Computed values

[r²SCAN+U] delafossite cuprous ferrite (R3̄m, rhombohedral): mean electron mass = 1.80 m_e
[r2SCAN] rubidium titanyl arsenate (Pna2₁, orthorhombic): mean Bader basin volume (Rb) = 26.0 Å³, mean Bader basin volume (Ti) = 7.0 Å³, mean Bader basin volume (As) = 7.7 Å³, mean Bader basin volume (O) = 15.5 Å³
[r2SCAN] La₄Pd₃Ag (Pmm2, orthorhombic): energy of formation = -0.69 eV/atom
[r2SCAN] Pd₄Au₃In (I4/mmm, tetragonal): states at Fermi level with spin-orbit coupling = 0.18 per eV per atom
[r²SCAN shifted to the HSE06 gap] BiRuF₆ (R3̄, rhombohedral): calculated onset above band gap = 0.46 eV, onset of direct absorption at 10 per μm = 4.11 eV, direct absorption at 589 nm = 0.00 per μm, efficiency of an ideal solar cell 0.5 μm thick by direct absorption = 2.3 %
[r2SCAN] CsRe₃O₆F₁₀ (P1̄, triclinic): mean electron mass = 32.00 m_e
[r2SCAN] SnAs₂O₇ (P2₁/c, monoclinic): distance to the next valence band = 0.00 eV
[r2SCAN] LaNi4In6 (I-42m): field gradient Vzz (La) = 11.3 ×10²¹ V/m², field gradient's asymmetry (La) = 0.00, quadrupole coupling size (La) = 56.1 MHz, highest NQR line (La) = 12.0 MHz, field gradient Vzz (Ni) = -2.01 ×10²¹ V/m², field gradient's asymmetry (Ni) = 0.83
[r2SCAN] Zr₄W₃ (P6/mmm, hexagonal): field gradient Vzz (W) = 7.96 ×10²¹ V/m², field gradient's asymmetry (W) = 0.32
[r2SCAN] Ir₂NiGa (Fm3̄m, cubic): calculated band gap with spin-orbit coupling = 0.00 eV
[r²SCAN+U] Li₃MnCl₆ (P2₁/c, monoclinic): volume = 20.3 Å³/atom
[r²SCAN+U] Li4MnAlO6 (C2): mean Bader basin volume (Li) = 2.8 Å³, mean Bader basin volume (Mn) = 6.4 Å³, mean Bader basin volume (Al) = 3.1 Å³, mean Bader basin volume (O) = 12.8 Å³
[r²SCAN+U+rVV10] AgMoCl₄ (C2/c, monoclinic): electron mass within layers = 4.5 m_e, electron density of states mass = 3.5 m_e, effective density of conduction states at 300 K = 1.6e+20 per cm³, distance to the next conduction band of its spin = 0.02 eV, hole mass = 3.9 m_e, hole mass within layers = 4.1 m_e
[r2SCAN] La₂Pt₄InSi₃ (P4̄m2, tetragonal): calculated band gap = 0.00 eV
[r2SCAN] Na₂Pd₃O₄ (Immm, orthorhombic): shear modulus = 37.4 GPa, Young's modulus = 101 GPa, Poisson ratio = 0.35, density = 6.49 g/cm³, hydrostatic bulk modulus = 97.9 GPa, universal anisotropy index = 4.9; vs experiment: density = 6.5 g/cm³ (orthorhombic, X-ray density, X-ray diffraction)
[r2SCAN] Pa₂Pt₄BeSi₃ (P4̄m2, tetragonal): mean Bader basin volume (Pa) = 19.9 Å³, mean Bader basin volume (Pt) = 23.2 Å³, mean Bader basin volume (Be) = 2.9 Å³, mean Bader basin volume (Si) = 10.7 Å³